First-principles data

Task: estimate the HSE06 hybrid DFT result for Ga_Sc⁰ in Sc₂Ga₂SiO₈ (C2/m) (39 atoms per supercell).
Answer: calculated widest gap near the Fermi level 5.089 eV and calculated gap between filled and empty levels 5.089 eV